First-principles data

[DFT (r2SCAN)] Fe15Co (space group Pm-3m): mean Bader atomic volume of iron = 11.6 Å3, mean Bader atomic volume of cobalt = 11.9 Å3
[DFT (r2SCAN)] NbWIr2 (space group P4/mmm): mean Bader atomic volume of niobium = 11.8 Å3, mean Bader atomic volume of tungsten = 14.1 Å3, mean Bader atomic volume of iridium = 17.7 Å3